Calculated properties

TM run on tetragonal Ca4AuZn in #123 finished: density of states within about 0.4 eV of the Fermi level = 0.803 states/eV per atom
r²SCAN run on trigonal TaW3Mo2N6 in #156, Va_N^{0} center (site 6 of 6), 48-atom cell, from the pure elements finished: formation energy = 1.39 eV
r²SCAN run on orthorhombic Zr2V2MoIr in #63 finished: density of states within about 0.4 eV of the Fermi level = 0.796 states/eV per atom, energy of mixing from Zr2V3Ir and Zr2Mo3Ir in the P63/mmc structure = -25.86 meV/atom
PBEsol+SOC run on white tin (tin) finished: density of states within about 0.4 eV of the Fermi level = 0.497 states/eV per atom
PBEsol run on rhombohedral Co3PdNi in #160, (11-20) surface, 8.9 Å film finished: net magnetic moment = 1.24 μB per atom
r²SCAN run on tetragonal PdPtNi2Ge2 in #99, Au_Pd center, 1 in 4 finished: lattice constant a = 3.664 Å, lattice constant c = 6.128 Å, mean distance from the doped site to its 13 nearest neighbours = 2.872 Å, change in volume per atom = 1.331 %
PBEsol run on hexagonal Ti3Co2Cu3 in #189 finished: formation energy = -0.23 eV per atom
HSE12s run on tetragonal Y2ScTe2 in #127, (101) surface, 12.4 Å film finished: calculated band gap = 0.00 eV
HSE06 run on TaNbMo2Co10Al2 in Imm2 finished: formation energy = 0.30 eV per atom
MACE-MPA-0 (machine-learned potential) run on GdZnPO in R-3m finished: volume = 17.1 Å³ per atom
r²SCAN run on monoclinic BiGaO3 in #8 finished: lattice constant a = 5.256 Å, lattice constant b = 5.232 Å, lattice constant c = 4.744 Å
r²SCAN run on orthorhombic W8NiIr11Co12 in #35 finished: density of states within about 0.4 eV of the Fermi level = 0.544 states/eV per atom, spin polarisation near the Fermi level = 8.28 %, largest spin moment on one atom = 1.481 μB